First-principles data

When the reaction OH* + CF3COOH → O2CCF3* + H2O on a-SiO2 (4.1 OH/nm²) (1.45 nm² surface unit cell, gas-phase pressure of 10 Pa) is calculated with transition-state theory on r2SCAN+rVV10 (remark: this method missed its lab check on sticking probabilities; one patch of a glass that a learned potential made; the slab has a lower form), the activation energy for reaction out of the adsorbed state from the Arrhenius equation at 250 °C is 1.04 eV, the log10 of the prefactor of the reaction from the adsorbed state in s⁻¹ at 250 °C is 11.6, the log10(k/s⁻¹) from the adsorbed state at 250 °C is 1.5, the decadic logarithm of the reverse reaction rate constant, k in s⁻¹, at 250 °C is 5.3 and the log10 of the reactive sticking probability at 250 °C is -7.4.
When the reaction N-H* + MoO2Cl2 → N-MoO2Cl* + HCl at a full inhibitor layer of CF3C2H4SH (bound by CF3C2H4SH + NH2* → C3H4SF3* + NH3; 3.4 per nm²), less one molecule per cell, on a-Si3N4 with 4.3 NH2/nm² and 4.3 NH/nm² (1.16 nm² surface unit cell, gas-phase pressure of 10 Pa) is calculated with transition-state theory on optB88-vdW//r2SCAN+rVV10 (remark: not checked against measurements; a lower path may exist; its edge-sharing tetrahedra may be unusually reactive; one patch of a glass that a learned potential made; the reference layer relaxed to a lower form; the slab has a lower form; with estimated vibrations), the activation energy for reaction out of the adsorbed state from the Arrhenius equation at 400 °C is 1.07 eV, the log10(k/s⁻¹) from the adsorbed state at 400 °C is 5.2, the decadic logarithm of the reverse reaction rate constant, k in s⁻¹, at 400 °C is 11.2 and the log10 of the reactive sticking probability at 400 °C is -6.3.
We ran transition-state theory on rev-vdW-DF2//r2SCAN+rVV10 on the reaction HfCp(NMe2)3 → C11H22HfN3* + H* (by C-H scission; HfCp(NMe2)3 = (cyclopentadienyl)tris(dimethylamido)hafnium) at a full inhibitor layer of 2,2,6,6-tetramethyl-3,5-heptanedione (enol) (bound by Hthd → C11H19O2* + ½ H2; 1.9 per nm²) on clean (0001) surface of ruthenium (1.57 nm² surface unit cell, gas-phase pressure of 10 Pa) (remark: not checked against measurements; with estimated vibrations) and found that its activation energy for reaction out of the adsorbed state from the Arrhenius equation at 250 °C is 2.08 eV, its log10(k/s⁻¹) from the adsorbed state at 250 °C is -11.6 and its log10 of the reactive sticking probability at 250 °C is -26.1.
We ran transition-state theory on optB88-vdW//r2SCAN+rVV10 on the reaction O-H* + InMe3 → O-InMe2* + CH4 (InMe3 = trimethylindium) on a-Al2O3 (7.2 OH/nm²) (1.11 nm² surface unit cell, gas-phase pressure of 10 Pa) (remark: r2SCAN+rVV10 missed its lab check on sticking probabilities; includes a surface proton's move; one patch of a glass that a learned potential made; the slab has a lower form; with estimated vibrations) and found that its activation energy for reaction out of the adsorbed state from the Arrhenius equation at 250 °C is 0.24 eV and its log10(k/s⁻¹) from the adsorbed state at 250 °C is 10.7.
We ran transition-state theory on rev-vdW-DF2//r2SCAN+rVV10 on the reaction Mo(cht)(CO)3 → C10H7MoO3* + H* (by C-H scission; Mo(cht)(CO)3 = tricarbonyl(cycloheptatriene)molybdenum) at a full inhibitor layer of aniline (bound by aniline → C6H6N* + ½ H2; 2.0 per nm²) on bare W(110) (1.48 nm² cell, gas at 10 Pa) (remark: not checked against measurements; with estimated vibrations) and found that its activation energy for reaction out of the adsorbed state from the Arrhenius equation at 250 °C is 0.16 eV, its log10(k/s⁻¹) from the adsorbed state at 250 °C is 11.6, its decadic logarithm of the reverse reaction rate constant, k in s⁻¹, at 250 °C is 7.5 and its log10 of the reactive sticking probability at 250 °C is -0.1.
When the reaction HfCl4 → HfCl3* + Cl* at a full inhibitor layer of (dimethylamino)trimethylsilane (bound by SiMe3(NMe2) + H* → SiC3H9* + C2H7N; 2.5 per nm²), less one molecule per cell, on a-HfO2 (6.7 OH/nm²) (1.19 nm² surface unit cell, gas-phase pressure of 10 Pa) is calculated with transition-state theory on HSE06-D3(BJ)//r2SCAN+rVV10 (remark: not checked against measurements; an unconfirmed saddle; one patch of a glass that a learned potential made; with estimated vibrations), the activation energy for reaction out of the adsorbed state from the Arrhenius equation at 250 °C is 1.07 eV, the log10(k/s⁻¹) from the adsorbed state at 250 °C is 2.4 and the log10(forward TOF / s⁻¹) at 250 °C, without the back reaction is 2.4.
We ran transition-state theory on r2SCAN+rVV10 on the reaction HfCp2Cl2 → Hf(C5H5)2Cl* + Cl* (HfCp2Cl2 = dichlorobis(cyclopentadienyl)hafnium) on hydroxylated (-111) surface of monoclinic ZrO2, with 4.5 bridging OH groups per nm² (1.33 nm² surface unit cell, gas-phase pressure of 10 Pa) (remark: this method missed its lab check on sticking probabilities; includes a rearrangement of the surface) and found that its activation energy for reaction out of the adsorbed state from the Arrhenius equation at 250 °C is 0.10 eV, its log10 of the prefactor of the reaction from the adsorbed state in s⁻¹ at 250 °C is 12.3, its log10(k/s⁻¹) from the adsorbed state at 250 °C is 11.4 and its log10(forward TOF / s⁻¹) at 250 °C, without the back reaction is 4.1.
We ran transition-state theory on r2SCAN+rVV10 on the reaction RuO4 → RuO3* + O* at a full inhibitor layer of butylphosphonic acid (bound by BuPO3H2 → PC4H10O3* + ½ H2; 5.4 per nm²), less one molecule per cell, on clean (111) surface of copper (1.48 nm² surface unit cell, gas-phase pressure of 10 Pa) (remark: not checked against measurements; from a constrained structure, not a true saddle; the adsorbed precursor is ionized, so this holds only at about one per cell; the inhibitors move aside, over an unknown barrier; the reference layer relaxed to a lower form; the top may be a constrained point on the way into the layer; with estimated vibrations) and found that its activation energy for reaction out of the adsorbed state from the Arrhenius equation at 250 °C is 0.50 eV, its log10 of the prefactor of the reaction from the adsorbed state in s⁻¹ at 250 °C is 12.1, its log10(k/s⁻¹) from the adsorbed state at 250 °C is 7.2 and its log10(forward TOF / s⁻¹) at 250 °C, without the back reaction is 3.4.